DFT results

compound  symmetry  system  method  remark  result
O_i point defect near the interface of a-SiO2 on a-InGaZnO4  -  2.9 Å into the amorphous InGaZnO4 from interface 2, bonded to 2 O + 1 Zn at charge +2, bonded to 1 In + 1 Si + 2 Zn at charge -2  HSE06 hybrid DFT  one site in one model; its depth differs with its charge; this method missed its lab check  defect effective U parameter centered on charge state +1 0.41 eV; defect effective U parameter centered on charge state 0 1.11 eV
gas-phase electron-impact dissociative ionization BH2I + e⁻ → I⁺ + BH2 + 2e⁻  -  -  CCSD(T)//ωB97X-D3(BJ)  not checked against measurements  thermodynamic threshold energy at 0 K 13.91 eV
Co(0001) with an adatom  -  added Co atom (originally bonded to 3 Co) carrying 2 Cl and 2 PMe3, surface area of 1.31 nm² per cell  r2SCAN+rVV10  a ligand lies nearer to the terrace than to the adatom; a state may be metastable  Bader charge of the Co atom 0.40 e; summed ligand Bader charge -1.03 e; outward displacement of the Co atom 0.41 angstrom; shortest Co-surface bond distance, d_min 2.41 angstrom; N_b(Co–surface), remaining 3
initially bare MgO(100), after replacing 5.7 O per nm² by 2 Br each  -  surface area of 1.41 nm² per cell  rev-vdW-DF2//r2SCAN+rVV10  a rebuilt layer, which a real surface needn't reach  E_vac(modified) − E_vac(unmodified), each relative to the potential deep in the slab 1.89 eV
gas-phase reaction cyclo[C(CH3)(SiI3)CHCHCHCH] → cyclo[CHCHCHCHCI(CH3)] + SiI2  -  -  CCSD(T)//PBE0-D3(BJ)  not checked against measurements  Δ_rH(298 K) 270.2 kJ/mol
vacancy-compensated Gd-doped Pca2₁ HfO2, Gd on 6.25% of cation sites and vacancies on 1.56% of O sites  -  zero external stress, random alloy modelled by one Hf30Gd2O63 SQS  HSE06 on r2SCAN+rVV10 geometries  not checked against measurements; 4f levels left out  theoretical electronic band gap (counting any defect levels) 4.9 eV
Pt(111)/w-Al0.67Sc0.33N(0001)/Pt(111) capacitor in short circuit  -  8 cation planes thick, ordered alloy with zigzag chains of the rarer cation, fcc Pt strained to fit the film, abrupt single-domain model, with Al in place of all the outermost cations at its top interface, polarized toward the top interface, planes counted from the interface that the polarization points away from  r2SCAN+rVV10  not checked against measurements  DOS at the Fermi level in cation layer 1 0.021 per eV per cation; DOS at the Fermi level in cation layer 2 0.0027 per eV per cation; DOS at the Fermi level in cation layer 3 0.00034 per eV per cation; DOS at the Fermi level in cation layer 4 9.7e-05 per eV per cation; DOS at the Fermi level in cation layer 5 0.00039 per eV per cation; DOS at the Fermi level in cation layer 6 0.00063 per eV per cation
2H-MoS2 (P63/mmc) with V on 4.17% of the Mo sites (7.7×10²⁰ cm⁻³)  -  bulk layered crystal, periodic array of neutral dopants, at the undoped r2SCAN+rVV10 lattice, no spin-orbit coupling  HSE06 on r2SCAN+rVV10 geometries  not checked against measurements  rigid-band Fermi energy measured downward from the valence band edge of the dopant-free host at matched hole density 0.408 eV; N(E_F) of the undoped host with rigid bands at the same hole concentration 3.2e+21 per eV per cm³
gas-phase dissociation ZnEt(NMe2) → Zn(NMe2) + C2H5  -  -  ωB97M-V//ωB97X-D3(BJ)  not checked against measurements  bond dissociation energy at 0 K 2.99 eV
pristine Cu(111)  -  reaction Hf(NMe2)4 → C8H23HfN4* + H* (by C-H scission; Hf(NMe2)4 = tetrakis(dimethylamido)hafnium) at a full inhibitor layer of HCOOH (bound by HCOOH → CHO2* + ½ H2; 6.7 per nm²), A = 1.48 nm² per cell  rev-vdW-DF2//r2SCAN+rVV10  not checked against measurements; the inhibitors move aside, over an unknown barrier  energy of the adsorbed products relative to the separated reactants -1.05 eV
gas-phase reaction Ru(thd)2(CO)2 → Ru(thd)2(CO) + CO  -  thd: 2,2,6,6-tetramethyl-3,5-heptanedionato  PBE0-D3(BJ)  this method missed its lab check  bond dissociation enthalpy, ΔH_298 179.4 kJ/mol; ΔS(298 K, 1 bar) for the reaction 155 J/(mol K)
layered hexagonal AlN alloyed with Lu (41.7% of the cation sublattice), flat layers imposed  -  zero external stress, random alloy modelled by one Al28Lu20N48 SQS  DFT (PBEsol)  not checked against measurements  relative energy with respect to the wurtzite phase 97.3 meV per formula unit
Ti + Ni system (two neutral atoms in free space)  -  lowest state found, E(AB) − E(A) − E(B)  scalar-relativistic MP2  not checked against measurements  interaction energy ΔE_int at 0.2 Å 11333.5 eV; interaction energy ΔE_int at 0.25 Å 6891.4 eV; interaction energy ΔE_int at 0.3 Å 4416.9 eV; interaction energy ΔE_int at 0.35 Å 2986.1 eV; interaction energy ΔE_int at 0.4 Å 2113.6 eV; interaction energy ΔE_int at 0.45 Å 1538.3 eV
amorphous InGaZnO_x (In/Ga/Zn molar ratio 5/1/6)  -  In atom (neighbours O at 2.13, 2.19, 2.23, 2.26 and 2.32 Å; H at 1.87 Å; nearest metal In at 3.29 Å; 1.87 Å from the defect) at interstitial H (charge -1; as H on metal; nearest metals In at 1.9 Å, In at 1.9 Å, In at 2.8 Å, Zn at 3.0 Å and Zn at 3.2 Å)  LAK on r2SCAN geometries  such values missed their lab check, which had only other elements; a learned potential made the glass; usually not the lowest form at this charge; the sign means little, as η is near 1  QCC C_Q for In-115 165 MHz; asymmetry η_Q of the quadrupole coupling tensor 0.86
amorphous-phase InGaZnO4  -  O atom (bonded to 2 In and 1 Ga; 2.69 Å from the defect) at an O vacancy holding one H (charge -1; as H on metal; the missing O was bonded to 1 In, 1 Ga and 1 Zn; nearest metals Ga at 1.4 Å, In at 1.7 Å, Zn at 2.2 Å, Zn at 3.3 Å and In at 3.5 Å)  r2SCAN meta-GGA  such values missed their lab check; a learned potential made the glass; metals trap two of the electrons, and in HSE06 such forms are almost never as stable as charge +1; the sign means little, as η is near 1  NQCC C_Q for ¹⁷O 4.70 MHz; asymmetry η_Q of the quadrupole coupling tensor 0.91
amorphous In-Ga-Zn oxide (In:Ga:Zn = 4:2:3)  -  O atom (bonded to 2 In and 1 Zn; 3.69 Å from the defect) at interstitial H (charge -1; as a hydroxyl; nearest metals Zn at 2.7 Å, Ga at 2.7 Å, Zn at 2.7 Å, In at 2.8 Å and In at 3.0 Å)  r2SCAN meta-GGA  not checked against measurements; a learned potential made the glass; metals trap two of the electrons, and in HSE06 such forms are almost never as stable as charge +1; includes a lasting rearrangement of the glass; without the cell's charged background, about 0.2 eV higher per unit of positive charge; with the core hole its sign may differ  initial-state chemical shift of the O 1s binding energy from its mean in the defect-free film -0.43 eV; O 1s binding energy shift without final-state effects, relative to the same atom in the absence of the defect -0.11 eV
intermediate in the aqueous cleavage of the Si-Cl bond of Si(SiH3)3-Cl (a cluster model of silicon after a halogen's etch) by water  -  3 further explicit waters, in pure water, associative path; at this point: adduct  ωB97M-V/SMD//B3LYP-D4  -  WBI(Si–Cl_leaving) 0.33; central Si atomic charge (IAO) 0.34 e; leaving Cl atom charge (IAO) -0.66 e; WBI of the newly formed Si–O bond 0.43
vacancy-compensated Gd-doped Pca2₁ ZrO2, Gd on 12.5% of cation sites and vacancies on 3.12% of O sites  -  zero external stress, random alloy modelled by one Zr28Gd4O62 SQS  r2SCAN meta-GGA  a more distorted form of the stress-free polar phase is lower  mean static relative permittivity at constant strain 26.9; static relative permittivity ε_r along the long axis a at constant strain 21.4; static dielectric tensor component ε_22 at constant strain 27.0; static dielectric tensor component ε_33 at fixed strain, with 3 along the polar axis c 32.4
HfO2 (polar orthorhombic, No. 29) doped with V on 6.25% of cation sites and N on 3.12% of anion sites  -  zero external stress, random alloy modelled by one Hf30V2O62N2 SQS  r2SCAN+rVV10  not checked against measurements  polycrystalline bulk modulus in the Hill approximation 192 GPa; Hill-averaged shear modulus 109 GPa
gas-phase ion-pair formation e⁻ + AlMe2(iPr) → AlMe2⁺ + iPr⁻ + e⁻  -  -  ωB97M-V//ωB97X-D3(BJ)  not checked against measurements  thermodynamic threshold energy at 0 K 9.43 eV
AlN (aluminum nitride)  P6_3mc  slip by 1/3[-1-123] on the (11-22) plane, interplanar spacing 1.01 Å at the slip plane  LDA on r2SCAN geometries  not checked against measurements  unstable stacking fault energy γ_usf with in-plane relaxation also allowed 3784 mJ/m²
short-circuited Mo(110)/Hf0.5Zr0.5O2(001)/Mo(110) capacitor with a polar Pca2_1 film  -  8 cation planes thick, ordered alloy, bcc Mo strained to fit the film, abrupt single-domain model, polarization counted from cubic fluorite, with 1/2 O removed and 1/2 F added for each outermost cation at its top interface, polarized toward the top interface, at the interface that the polarization points away from  r2SCAN+rVV10  not checked against measurements  N_contacts/A for Zr(film)–Mo(electrode) 13.9 per nm²; length of the shortest contact between zirconium in the film and molybdenum in the electrode 2.94 angstrom; avg. contact length, film Zr to electrode Mo 3.41 angstrom
H2 adsorbed on Mo(110) with a precoverage of 1.8 CH2CHCH2 nm⁻²  -  in-plane cell area 1.12 nm²  optB88-vdW//rev-vdW-DF2  the same calculation in rev-vdW-DF2 missed its lab check on clean surfaces  adsorption energy, with more negative values meaning stronger binding -0.34 eV
peroxide center from intrinsic hole trapping in amorphous In2O3 (q = +2)  -  in a few-Å radius around an O site at the VB edge, original nearest neighbors In 2.06 Å, In 2.15 Å, In 2.17 Å  r2SCAN meta-GGA  a learned potential made the glass; not checked against measurements, and a related check on crystals missed; one site in one model  charge-state transition level (+2/0) under the CBM 0.82 eV; charge-state transition level (+2/0) referenced to the VBM 0.18 eV